Calculated properties

We ran r²SCAN+rVV10 on the removal of one surface atom as SiH4(g) on 4H-SiC(000-1) with one H per top C atom, after an uptake of 2.0 H nm⁻² (surface area of 0.98 nm² per cell) (remark: not checked against measurements; a rebuilt layer, which a real surface needn't reach; an upper bound; on the hexagonally stacked one of this polytype's two terraces) and found that its lowest-energy removal cost among the sites examined, any ligands taken off the surface is 5.95 eV.

When N on O's site next to interstitial H in rutile GeO2 (space group P42/mnm) (charge +1, Cs symmetry, atom: the defect's N, with 3 Ge as neighbours) is calculated with r²SCAN, the largest eigenvalue of the on-site force-constant matrix (all other atoms held fixed) is 29.0 eV/Å², the on-site IFC (intermediate axis, other atoms fixed) is 24.2 eV/Å² and the on-site IFC (softest axis, other atoms fixed) is 9.87 eV/Å².

We ran transition-state theory with Eckart tunneling on ωB97M-V//ωB97X-D3(BJ) on the gas-phase reaction Rh(hfac)(CO)2 + H2O → RhH(hfac)(OH)(CO)2 (hfac: hexafluoroacetylacetonate) (remark: this method missed its lab check on rates; may be far slower at low pressure) and found that its log10 of the high-pressure-limit rate constant (cm³ molecule⁻¹ s⁻¹) at 100 °C is -38.0, its log10 of the high-pressure-limit rate constant (cm³ molecule⁻¹ s⁻¹) at 200 °C is -32.7, its log10 of the high-pressure-limit rate constant (cm³ molecule⁻¹ s⁻¹) at 300 °C is -29.2 and its log10 of the high-pressure-limit rate constant (cm³ molecule⁻¹ s⁻¹) at 400 °C is -26.7.

When substitutional Ta on the Ti site in amorphous Ti35Al15N50 (unweighted average over sites) is calculated with PBEsol on r²SCAN geometries (remark: not checked against measurements; a learned potential made the glass; some hops don't start from their lowest state; sites were chosen for an easy hop of the host's atom), the binding energy to a neighboring Ti vacancy (positive = attractive) is 0.12 eV.

We ran rev-vdW-DF2 on the reaction Mo((CH3)3CN)2(N(CH3)2)2* → Mo((CH3)3CN)2(CH3NCH2)(N(CH3)2)* + H* on Si-terminated tetragonal MoSi2(112) precovered with 4.8 Cl per nm² (in-plane cell area 1.65 nm²) (remark: the surface itself rearranges; the layer rearranges into a higher form than its reference, and a lower one may exist) and found that its TS C···H distance (bond cleavage) is 1.54 Å, its imaginary frequency of the transition state (magnitude, rigid slab) is 658 1/cm, its Q_ads^TS (Bader, net) is -1.72 e and its ΔZPE‡ (forward) is -0.11 eV.

We ran DLPNO-CCSD(T)/CBS//B3LYP-D4 plus ωB97M-V/SMD solvation on the acid hydrolysis of the Si–Si bond in the silicon cluster model SiH2(OH)-SiH3 by H3O⁺ in aqueous solution (3 additional explicit waters, etchant concentration 1 mol/L, associative mechanism, alternative to the lowest-energy path located) (remark: this method missed its lab check; probably too high, as the hydronium must stay beside the bond) and found that its largest free energy barrier at 25 °C measured from the reactants or any preceding minimum is 168.9 kJ mol⁻¹.

When C substituting for O, with F added, near the a-Al2O3/a-InGaZnO4 interface (d_int = 2.8 Å (in a-InGaZnO4, from interface #1)) is calculated with r²SCAN (remark: one site in one model; one charge is only metastable; the glass itself may hold the carrier; includes a wider rearrangement of the stack; an unsure charge correction; the same calculation in HSE06 missed its lab check), the thermodynamic charge-state transition energy (+5/+3) measured from the valence band top of amorphous InGaZnO4 is 1.63 eV.

We ran rev-vdW-DF2 with HSE06 band edges on Pd at an interstitial site in α-GeSe (μi = μi(pure element) for every species) (remark: a lower state may be missing; not checked against measurements) and found that its ΔHf (EF = E_VBM + Eg/2) is 0.41 eV and its most stable charge state with the Fermi level at midgap is 0.00 e.